## Hg2WO2(TeO3)2 (C2/c)
HSE results
electronic contribution to the dielectric constant: 3.35
frequency of the lowest-lying optic mode at the zone centre: 18 cm-1
frequency of the highest optical mode at the Γ point (LO–TO splitting included): 981 cm-1

## hexagonal Rb6Te4Zn (P63mc)
r2SCAN+rVV10 results
ε(0): 7.0

## rhombohedral InO2Sc (R3m)
r2SCAN+rVV10 results
magnetic moment: 0.00 μB per atom

## hydrogen chloride phase III
BSE on r2SCAN results
BSE core-exciton binding energy of the first Cl K-edge peak: 4.7 eV

## rhombohedral Cs3O2Rb (R-3m)
r2SCAN+rVV10 results
formation energy per atom: -1.16 eV per atom

## rhombohedral As2Au3KRb2 (R-3m)
r2SCAN+rVV10 results
mean atomic volume: 28.8 Å³/atom

## rhombohedral K2NbO6Sb (R-3m)
r²SCAN results
formation energy per atom: -2.26 eV per atom

## Pt4CdInSi (P4/mmm)
r²SCAN results
room-temperature resistivity: 5.8 micro-ohm cm

## tetragonal BeCs3I5 (I4/mcm)
HSE results
formation energy per atom: -1.40 eV per atom

## NaSn5 (Pmmm)
phonons alone in r2SCAN, at 300 K results
electronic mean free path ℓ at T = 300 K calculated with r²SCAN: 7.0 nm

## tetragonal KLiTe (P4/nmm), carriers: electrons
PBEsol, with HSE06's band energies results
DOS effective mass m*d of electrons with HSE06 band energies: 0.25 m_0

## orthorhombic TiSe3 (titanium triselenide) (Pmmn)
HSE results
HSE06 band gap: 0.44 eV

## YAuSiH (P3m1)
GGA-PBEsol results
calculated band gap: 0.00 eV

## HfNiH3 (Cmcm)
r2SCAN, harmonic results
upper edge divided by lower edge of the lowest-frequency gap in the r2SCAN phonon spectrum (set to 1 without a gap): 3.4
maximum phonon frequency (r2SCAN): 1370 cm-1
minimum optical phonon frequency at q = 0 (r2SCAN, imaginary given as negative): 94 cm-1
average vibrational frequency of Ni (r2SCAN): 181 cm-1
single-axis r.m.s. atomic displacement √⟨u²⟩ of Ni at T = 298 K (r2SCAN meta-GGA): 0.076 Å
single-axis r.m.s. atomic displacement √⟨u²⟩ of Ni at T = 0 K (r2SCAN meta-GGA): 0.0422 Å

## tetragonal CoGa8Hf2 (P4/mmm)
r²SCAN results
theoretical density: 9.15 g/cm^3
E_compound − E_competing phases: 11 meV atom⁻¹
E_coh per atom: 4.01 eV per atom
density of states at the Fermi level: 0.36 per eV per atom

## rhombohedral PtTc2 (R-3m)
GGA-PBE results
theoretical density: 14.64 g/cm^3
E_compound − E_competing phases: 91 meV atom⁻¹
E_coh per atom: 6.61 eV per atom
density of states at the Fermi level: 0.75 per eV per atom